DFT results

Q: What does r2SCAN give for WErO4Cl [C2/m, no. 12]?
A: The occupation n_5d per Er atom is 1.2, the band center ε_5d − E_VBM of occupied Er states is -3.34 eV, the occupation n_5d per W atom is 3.1, the band center ε_5d − E_VBM of occupied W states is -4.61 eV, the occupation n_2p per O atom is 4.8 and the band center ε_2p − E_VBM of occupied O states is -3.07 eV.

Task: estimate the r2SCAN result for AuCa6Sr2 [Fm-3m, no. 225].
Answer: reflectivity (450 nm) 59 %, reflectivity (550 nm) 70 %, reflectivity (633 nm) 71 % and reflectivity (650 nm) 71 %